Simulation summary

ordered Mg$_{0.25}$Zn$_{0.75}$O [Amm2] by r2SCAN → electron effective mass 0.26 m_e
WMoS3Te [P3m1] by LDA → electron effective mass 0.56 m_e
Cu$_2$ScAlO$_4$ [C2/m] by r2SCAN → electron effective mass 0.67 m_e
Al$_2$TaVO$_8$ [Cm] by r²SCAN+rVV10 (remark: doubtful) → electron effective mass 3.38 m_e
ordered In$_{0.4}$Ga$_{0.4}$Al$_{0.2}$P [R3m], P = 1 GPa by SCAN → electron effective mass 0.13 m_e
ordered Cd$_{0.2}$Zn$_{0.8}$Se [R3m] by WC → electron effective mass 0.09 m_e
chalcopyrite beryllium silicon nitride, uniaxial strain ε = +0.8% along [001] by mBJ → electron effective mass 0.41 m_e
ordered TlGaS$_{0.75}$Se$_{1.25}$ [P3m1] by r²SCAN+D3(BJ) → electron effective mass 0.07 m_e
MgCd3Zn3Se7 [R3m], +4.5% biaxial strain in the (0001) plane by LAK → electron effective mass 0.15 m_e
rorisite (CaFCl) [P4/nmm], under biaxial strain of +3.6% in the (100) plane, other dimensions fixed by r2SCAN → electron effective mass 0.72 m_e
YIn2N3 [P-3m1] by PBE → electron effective mass 0.12 m_e
CdMgV2O7 [C2] by PBEsol → electron effective mass 2.28 m_e
titanium dioxide (TiO$_2$) [P3$_1$21] by mBJ → electron effective mass 1.37 m_e [observed: TiO2 (anatase, I41/amd): electron mass = 1 m_e (single crystal)]
alpha-magnesium hydride [P4$_2$/mnm], P = 8 GPa by PBE → electron effective mass 0.53 m_e
PbSrTi$_2$O$_6$ [P4/mmm] by PBE (remark: doubtful) → electron effective mass 0.64 m_e
Ti$_2$N$_2$O [Cmc2$_1$] by PBE+rVV10L → electron effective mass 0.95 m_e
BaSrTi2O6 [P4/mmm], +2.4% biaxial strain in the (100) plane, other dimensions held by PBE → electron effective mass 0.63 m_e
Rb$_2$CaZnF$_6$ [P4/mmm] by PBEsol → electron effective mass 0.55 m_e
Al2TaNbN4O2 [P1], +2% biaxial strain in the (001) plane by LDA → electron effective mass 2.62 m_e
Sr2OCl2 [Cmmm], at 6 GPa by GLLB-SC → electron effective mass 0.63 m_e
GaAl4P5 [I-4] by PBE (remark: doubtful) → electron effective mass 0.34 m_e
InGaO3 [R3c] by r2SCAN → electron effective mass 0.21 m_e
2H-SiC [P63mc], -2.25% uniaxial strain along [11-20] by PBEsol → electron effective mass 0.35 m_e [observed: unstrained SiC (alpha, wurtzite, P63mc): electron mass = 0.6 m_e (300 K)]
ordered Cd$_{0.5}$Zn$_{0.5}$Te [Cm], (001) plane strained biaxially by +3% by optB88-vdW → electron effective mass 0.06 m_e